At the PBEsol level, triclinic ordered KInAs₀.₇₅P₀.₂₅ (P1) shows a mean electron effective mass of 0.17 electron masses.
At the AM05 level, rhombohedral CaCdPH (R-3m) (on the lattice of CaZnPH) (remark: doubtful: the gap is so narrow that the bands may be inverted) shows a mean electron effective mass of 0.50 electron masses.
At the PBEsol level, Li2BeSiTe4 (P1) (+1.5% biaxial strain in the (001) plane) shows a mean electron effective mass of 0.52 electron masses.
At the rev-vdW-DF2 level, triclinic PdO₂F₂ (P-1) (+0.8% biaxial strain in the (100) plane) shows a mean electron effective mass of 2.08 electron masses.
According to MGGAC, Ba2LaNbO6 (C2/m) has a mean electron effective mass of 0.82 electron masses.
According to LDA, rhombohedral CaZnAsI (R-3m) (+1.8% shear strain between [1-100] and [0001]) has a mean electron effective mass of 0.14 electron masses.
At the PBEsol level, tetragonal Pb₃GeS₂SeTe (I4mm) (remark: doubtful: the gap is so narrow that the bands may be inverted) shows a mean electron effective mass of 0.26 electron masses.
At the r2SCAN level, MgCd2Te3 (Cc) shows a mean electron effective mass of 0.14 electron masses.
At the PBEsol level, cubic RbNaMnH₆ (F-43m) (on the lattice of KNaMnH6) shows a mean electron effective mass of 2.10 electron masses.
According to rev-vdW-DF2, Ag2TiCl6 (R-3) (remark: doubtful) has a mean electron effective mass of 1.80 electron masses.
According to vdW-DF3-opt1, orthorhombic Cs₃TaO₂S₂ (Imm2) has a mean electron effective mass of 0.55 electron masses.
At the HSE06 level, trigonal Sc₆AsN₅ (P31m) shows a mean electron effective mass of 1.01 electron masses.
According to r²SCAN+D3(BJ), beta-tellurium dioxide (Pbca) (-1.6% uniaxial strain along [001]) has a mean electron effective mass of 0.51 electron masses.
At the PBEsol+D3 level, BaSrCa2Se8 (P422) (on the lattice of BaSrCa2Te8) shows a mean electron effective mass of 0.38 electron masses.
At the HSE06 level, ilmenite-type zinc metagermanate shows a mean electron effective mass of 0.27 electron masses.
At the r²SCAN+D3(BJ) level, cubic carbon diselenide (Pa-3) shows a mean electron effective mass of 1.82 electron masses.
At the r2SCAN level, orthorhombic ordered Ba₀.₅Ca₀.₅Ag₂GeS₄ (P222) shows a mean electron effective mass of 0.27 electron masses.
At the r2SCAN level, hexagonal tin dioxide (P6₂22) shows a mean electron effective mass of 0.36 electron masses. In experiments on SnO2 (P42/mnm), the electron mass is 0.3 m_e (density-of-states).
At the rVV10 level, monoclinic C₂N₂O₆S₂ (C2/c) (at 6 GPa) shows a mean electron effective mass of 2.37 electron masses.
According to r2SCAN, anti-K2NiF4-type K₄OBr₂ (+1% uniaxial strain along [110]) has a mean electron effective mass of 0.42 electron masses.
At the BEEF-vdW level, AgMnZnAsTe4 (I-4) shows a mean electron effective mass of 2.18 electron masses.
According to LDA, GeH4 (I-43m) (at 1 GPa) has a mean electron effective mass of 0.69 electron masses.
At the BLYP level, monoclinic YSc₆InN₈ (C2/m) shows a mean electron effective mass of 0.29 electron masses.
According to vdW-DF-C09, beta-aluminum titanate (Cmcm) has a mean electron effective mass of 2.36 electron masses.
According to WC, orthorhombic KHg₂PSe₄ (I222) has a mean electron effective mass of 0.11 electron masses.
According to HLE16, orthorhombic Tl₃AgH₄ (Imm2) has a mean electron effective mass of 0.32 electron masses.
At the HSE06 level, trigonal MgZn₅Se₂Te₄ (P3m1) shows a mean electron effective mass of 0.15 electron masses.
According to r²SCAN+D3(BJ), orthorhombic sulfur dioxide (Aea2) (at 2 GPa) has a mean electron effective mass of 1.91 electron masses.
At the r2SCAN level, monoclinic SrMoWS₆ (C2/c) shows a mean electron effective mass of 0.56 electron masses.
At the HSE06 level, cubic strontium titanate (Pm-3m) (+1.5% shear strain between [001] and [110]) shows a mean electron effective mass of 0.57 electron masses. As measured, SrTiO3 (Pm-3m) has an electron mass of 1.3 m_e (density-of-states, degenerate n-type, Schottky barrier tunnelling).
According to TASK, tetragonal BaAl₂ZrO₆ (P4/mmm) has a mean electron effective mass of 0.73 electron masses.
At the r2SCAN level, Cd2Hg2Zn4SeS7 (Pm) shows a mean electron effective mass of 0.13 electron masses.